First-principles data

When YTc$_2$Si$_2$ in I4/mmm is calculated with DFT-r2SCAN, the cell volume per atom is 17.1 A^3/atom.
We ran DFT-r2SCAN on CsNi$_2$Sb$_2$ in C2/m and found that its formation energy per atom is -0.31 eV per atom.